When Li substituting for Ga in GaN (charge +1, spin 3/2, about Cs symmetry, nucleus: Ga with 4 N at 1.93 to 1.95 Å, 1.95 Å from the atom with the most spin) is calculated with DD-PBE0 on HSE06 geometries (remark: a lower, rearranged state exists; the ground state is unsure; the isotropic part lacks core polarization), the ⁶⁹Ga isotropic hyperfine coupling is -30.8 MHz and the anisotropic part (A∥ − a_iso)/2 of the ⁶⁹Ga hyperfine interaction is 0.46 MHz.

When the reaction O-MoCl4* + H2O + H2O → O-MoCl3(OH)* + HCl + H2O (co-reactant's ligand exchange; following O-H* + MoCl5 → O-MoCl4* + HCl; the grafted Mo is bonded to one O of the surface) on silanol-terminated SiO2(101) in the α-cristobalite structure, α_OH = 4.9 OH/nm² (single silanols only) (1.63 nm² cell) is calculated with HSE06-D3(BJ)//r²SCAN+rVV10 with a CCSD(T) cluster correction (remark: r2SCAN+rVV10 missed its lab check on barriers; the saddle may be that of another motion), the barrier height with respect to an intermediate is 0.76 eV, the TS energy vs. separated reactants is -0.69 eV, the ΔE‡_rev (referenced to an intermediate) is 0.47 eV and the effective energy barrier including the desorption step (largest climb from any state to any later state) is 1.54 eV.

We ran LC-ωPBE on an N dangling bond (backed by two Si) near the interface of Si3N4 on the polar faces of Al0.25Ga0.75N (5.2 Å into the amorphous Si3N4 from interface 1, the metal face, (0001), of Al0.25Ga0.75N against Si3N4, total charge 0, reaction: N• + H2 → N-H + H) (remark: one path at one site in one model; not checked against measurements) and found that its initial-state energy relative to the isolated neutral dangling bond and gas-phase H2 is 0.43 eV, its TS energy referenced to the separated reactants, neutral dangling bond and gas-phase H2 is 1.15 eV, its final-state energy on the reaction path, measured from the unreacted neutral dangling bond and isolated H2 is 0.13 eV and its energy of the separated products relative to the separated reactants is -0.06 eV.

When gaseous PtO(CH3)2 is calculated with PBE0-D3(BJ)//ωB97X-D3(BJ), the triplet energy relative to the singlet state is 13.4 kJ/mol.

When Al-terminated γ-TiAl(110) with one Al atom replaced by Zn at a depth of 2.7 Å (indices of the four-atom cell) is calculated with BEEF-vdW on rescaled rev-vdW-DF2 geometries (remark: the same calculation in rev-vdW-DF2 missed its lab check on pure metals), the substitution energy E_sub (Zn on the Al site, elemental solid reference states) is 0.45 eV and the solute segregation energy (zero at the corresponding site 5.5 Å deep, negative where this site is more stable) is -0.01 eV.

We ran r²SCAN + T-matrix and Boltzmann transport on P on O's site in β-Ga2O3 (space group C2/m) (threefold (two tetrahedral Ga neighbors) O site, charge -1, P relaxed off the site, no free-carrier scattering, 1e20 defects/cm³, averaged over directions) (remark: this method missed its lab check on dopants that give free carriers; the defect's scattering is probably a little low) and found that its phonon thermal conductivity at room temperature with defect-induced force-constant changes but no mass difference is 14.3 W/(m K).

When an O vacancy with 2 N in place of 2 O beside it near the interface of amorphous Al2O3 on amorphous InGaZn4O7 (0.2 Å into the amorphous Al2O3 from interface 1) is calculated with TASK (remark: one site in one model; a metastable level in HSE06; the glass itself may hold the carrier; a nearby site is lower; a lower state of another sort isn't counted; includes a wider rearrangement of the stack; the same calculation in HSE06 missed its lab check), the Fermi level above the amorphous InGaZn4O7 VBM at which charge states +2 and +1 have equal formation energy is 0.93 eV and the Fermi level above the amorphous InGaZn4O7 VBM at which charge states +1 and 0 have equal formation energy is 0.98 eV.

When the gas-phase reaction SiMe(OMe)3 + H2O → Si(OH)(OMe)3 + CH4 is calculated with transition-state theory on ωB97M(2)//PBE0-D3(BJ) (remark: not checked against measurements; the barrier from the reactants' complex may be much higher), the log10(k_obs/s⁻¹) under pseudo-first-order conditions, 100 Pa co-reactant, 200 °C is -18.2, the log10(k_obs/s⁻¹) under pseudo-first-order conditions, 100 Pa co-reactant, 300 °C is -14.8 and the log10(k_obs/s⁻¹) under pseudo-first-order conditions, 100 Pa co-reactant, 400 °C is -12.3.

We ran DFT (PBEsol) on 12.5% Si-substituted polar orthorhombic HfO2 (Pca21) with layer-by-layer dopant filling of adjacent cation planes normal to a (stress-free, Hf28Si4O64 cell) (remark: not checked against measurements) and found that its isotropic aggregate bulk modulus, (K_V + K_R)/2 is 209 GPa and its Hill average of the shear modulus, μ_H is 100 GPa.

When SiH2I2 on the bare InP(110) surface (coverage 0.68 per nm², intact) is calculated with r²SCAN+rVV10 (remark: at best metastable, as a reacted form is lower in r2SCAN+rVV10), the total Bader charge summed over the adsorbate atoms, net of nuclear charge is 0.09 e and the vacuum energy level shift on adsorption is -0.63 eV.

We ran rev-vdW-DF2 on SiMe4 adsorbed on bare Cu(111) (coverage 1.14 per nm², intact) (remark: the same calculation in r2SCAN+rVV10 missed its lab check) and found that its adsorption energy, negative when adsorption is favourable is -0.37 eV.

We ran DFT (LDA) on rutile-type TiO2 ((001) film clamped to the lattice of SnO2, space group I-4, the ideal rutile cell's axes a ≤ b) (remark: the same calculation in r2SCAN+rVV10 missed its lab check; r2SCAN+rVV10 missed a lab check of how strain shifts anatase's soft mode; undoped rutile TiO2 comes out much too soft) and found that its soft phonon frequency for polarization along a is 123 cm^-1, its frequency of the b-polarised soft phonon is 123 cm^-1, its frequency of the c-polarised soft phonon is 151 cm^-1, its Δε_soft/ε_ion along a is 0.49, its soft-mode share of the b-axis lattice permittivity is 0.49 and its relative contribution of the soft mode to the lattice dielectric constant along c is 0.89.

We ran r²SCAN+rVV10//rev-vdW-DF2 on the reaction Ru(C6H6)* + O* → Ru(cyclo[CCHCHCHCHCH])* + OH* on Ru(10-15) (remark: this method puts whole depositions too far uphill) and found that its energy change of the surface reaction, each species adsorbed on its own is 0.36 eV.

We ran r²SCAN-D4//ωB97X-D3(BJ) on the gas-phase dissociative electron attachment e⁻ + As(NMe2) → As + NMe2⁻ (remark: not checked against measurements; a ground state's spin is unsure) and found that its thermochemical onset at 0 K is 1.75 eV.

We ran PBE0-D3(BJ)//ωB97X-D3(BJ) on gaseous ZrCp(NH2)3 (name: triamido(cyclopentadienyl)zirconium) (remark: not checked against measurements) and found that its vertical IE is 8.17 eV and its adiabatic ionisation potential (AIP) is 7.56 eV.

We ran HSE06 (partly with r²SCAN force constants) + T-matrix and Boltzmann transport on Li substituting for Ga in GaInO4Zn (space group R3m) (ordered model, charge -2, no free-carrier scattering, 1e20 defects/cm³) (remark: the same calculation in r2SCAN missed its lab check on dopants that give free carriers; the real, disordered material conducts heat much less well) and found that its mode-averaged phonon scattering rate at 0.5 THz due solely to defect-induced mass disorder is 0.0042 ns⁻¹, its mode-averaged phonon scattering rate at 1 THz due solely to defect-induced mass disorder is 0.063 ns⁻¹, its mode-averaged phonon scattering rate at 1.5 THz due solely to defect-induced mass disorder is 0.30 ns⁻¹, its mode-averaged phonon scattering rate at 2 THz due solely to defect-induced mass disorder is 0.84 ns⁻¹, its mode-averaged phonon scattering rate at 3 THz due solely to defect-induced mass disorder is 1.2 ns⁻¹ and its mode-averaged phonon scattering rate at 4 THz due solely to defect-induced mass disorder is 4.2 ns⁻¹.

When an O atom (bonded to 3 In; 3.14 Å from the defect) at interstitial H (charge -1; as a hydroxyl; nearest metals In at 2.7 Å, In at 2.9 Å, In at 2.9 Å, In at 3.0 Å and In at 3.2 Å) in amorphous In2O3 is calculated with HSE06 on r²SCAN geometries (remark: such values missed their lab check; a learned potential made the glass; the structure isn't a minimum in HSE06; it may ionize in a larger cell; metals trap two of the electrons, and in HSE06 such forms are almost never as stable as charge +1; includes a lasting rearrangement of the glass), the ¹⁷O NMR quadrupolar coupling parameter C_Q is 4.40 MHz.

We ran r²SCAN+rVV10//rev-vdW-DF2 on Ir(C2H4)2Cp adsorbed on Al/Ir-terminated IrAl(110) (remark: the same calculation in rev-vdW-DF2 missed its lab check on binding energies) and found that its adsorption Gibbs free energy ΔG_ads(T, p) at T = 200 °C and p = 10 Pa, harmonic approximation is 0.52 eV, its adsorption Gibbs free energy ΔG_ads(T, p) at T = 300 °C and p = 10 Pa, harmonic approximation is 0.79 eV and its adsorption Gibbs free energy ΔG_ads(T, p) at T = 400 °C and p = 10 Pa, harmonic approximation is 1.06 eV.

When a Cl atom (bonded to Hf, and to Mo of the surface; one of 3 alike) of intact adsorbed HfCl4 on bare (110)-oriented molybdenum surface (coverage 0.89 per nm²) is calculated with r²SCAN+rVV10, the chlorine–hafnium bond length is 2.47 Å, the interatomic distance of the Cl-Mo bond (adsorbate to substrate) is 2.61 Å and the height above the topmost non-hydrogen atom of the adsorbate-free surface is 2.7 Å.

When MoO2Cl2 adsorbed on bare RuAl(110) (coverage 1.00 per nm², intact) is calculated with r²SCAN+rVV10 (remark: partly dissociated, with a bond stretched by over 18%; at best metastable, as a reacted form is lower in r2SCAN+rVV10), the total Bader charge summed over the adsorbate atoms, net of nuclear charge is -1.44 e and the change in work function on adsorption (ΔΦ) is 0.13 eV.

We ran DD-PBE0 on a V_O filled by two H in amorphous In-Ga-Zn-O, In:Ga:Zn = 1:2:1 (remark: a learned potential made the glass; not checked against measurements) and found that its site-to-site variation (standard deviation) of the reaction energy per H, vacancy (q = 0) filled from H2 gas to give the filled vacancy (q = 0), Fermi level at CBM is 0.13 eV and its site-to-site variation (standard deviation) of the reaction energy per H, vacancy (q = +2) filled from H2 gas to give the filled vacancy (q = 0), Fermi level at CBM is 0.27 eV.

When the etch step (*Si)SiCl3 + HCl(g) → *SiH + SiCl4(g) (HCl breaking the last Si-Si back bond; once the site has reacted with 2 HCl) on (2×1)-reconstructed Si(100) carrying one Cl on every dimer atom (1.18 nm² cell) is calculated with HSE06-D3(BJ)//r²SCAN+rVV10 (remark: not checked against measurements; includes the strain of a crowded layer), the binding energy of the reactant on the surface before reaction (negative if bound) is -0.17 eV.

When C2H4 adsorbed on bare Co(0001) (coverage 1.19 per nm², intact) is calculated with rev-vdW-DF2 (remark: the same calculation in r2SCAN+rVV10 missed its lab check), the adsorption energy, negative when adsorption is favourable is -1.10 eV.

When a pair of neutral Li and Na atoms in vacuum (lowest electronic state found, head-on collision, by centre-of-mass energy) is calculated with scalar-relativistic LDA (remark: not checked against measurements), the distance of closest approach r_0 at E = 1000 eV is 0.181 Å and the distance of closest approach r_0 at E = 3000 eV is 0.0927 Å.

When ZnEt2 adsorbed on hydroxylated monoclinic HfO2(-111), with 2.3 terminal OH, 2.3 bridging OH and 2.3 H2O per nm² (coverage 0.76 per nm², intact) is calculated with r²SCAN+rVV10, the total Bader charge summed over the adsorbate atoms, net of nuclear charge is -0.03 e and the vacuum energy level shift on adsorption is -0.01 eV.

We ran ωB97M-V//ωB97X-D3(BJ) on gaseous NbCl4(PH3) (name: tetrachloro(phosphine)niobium) (remark: not checked against measurements) and found that its adiabatic EA is 2.65 eV.

We ran r²SCAN+rVV10 on the reaction N(surface) + 3/2 Cl2(g) → 3 Cl(surface) + 1/2 N2(g) on initially bare (10-10) surface of AlN after replacing 4.3 N per nm² with 3 Cl each (0.93 nm² cell) (remark: not checked against measurements; a rebuilt layer, which a real surface needn't reach) and found that its average reaction energy from zero to this coverage is -5.63 eV.

We ran DFT (r2SCAN) on the (0001) intrinsic stacking fault with ...ABABCACA... stacking in OZn (space group P63mc) (under 3% compressive strain along the plane's normal, counting the work against that constant stress, repeated every 51 Å) (remark: not checked against measurements) and found that its calculated band gap of the unfaulted crystal is 1.337 eV.

We ran DFT (PBEsol) on a single Rh adatom on one layer of pseudomorphic Ru on Rh(111) (remark: the same calculation in r2SCAN+rVV10 missed its lab check on metal adatoms; the added element's arrangement is assumed) and found that its E_ad, free-atom reference (negative for exothermic adsorption) is -5.925 eV.

When the gas-phase reaction Cd(OiPr)2 → Cd(OiPr) + OiPr is calculated with a collision-limit estimate on r²SCAN-D4//PBE0-D3(BJ) (remark: not checked against measurements), the upper-bound log10 k(p→∞) at 200 °C, with k in s⁻¹ is -10.1, the upper-bound log10 k(p→∞) at 300 °C, with k in s⁻¹ is -4.8 and the upper-bound log10 k(p→∞) at 400 °C, with k in s⁻¹ is -1.1.

When the aqueous cleavage of the Si-N bond of Si(OH)3-NH2 (a cluster model of silicon nitride) by water (helped by acetic acid) (3 further explicit waters, etchant at 1 mol/L, associative path) is calculated with r²SCAN-D4/SMD//B3LYP-D4 (remark: this method missed its lab check), the ΔG_RC relative to isolated reactants (T = 25 °C) is -7.5 kJ/mol, the free energy of TS1 (Si–O formation with H transfer) relative to the isolated reactants at 25 °C is 6.7 kJ/mol, the ΔG of the adduct intermediate with respect to the separate reactants at 25 °C is -18.9 kJ/mol, the Gibbs free energy of TS2 (Si–N bond cleavage) relative to the separated reactants at 25 °C is -4.3 kJ/mol and the ΔG of the product complex vs. separated reactants (25 °C) is -68.5 kJ/mol.

We ran one-shot HSE06 on r²SCAN+rVV10 orbitals and geometries on a free-standing Hf0.5Zr0.5O2 slab (parent phase: polar orthorhombic Pca21, orientation: (101), cation layers: 8) (polar axis c, Hf and Zr in alternate planes, at -1.5% biaxial strain, with 1 × (OH⁻ added on the positive face and H⁺ added on the negative face) per 36 Å² cell) (remark: this method missed its lab check; sensitive to the arrangement of H; the k-mesh can miss a band edge) and found that its ionization energy from the bulk VBM at the positive polar surface is 7.05 eV and its ionisation energy I from bulk E_v at the surface with negative bound charge is 7.01 eV.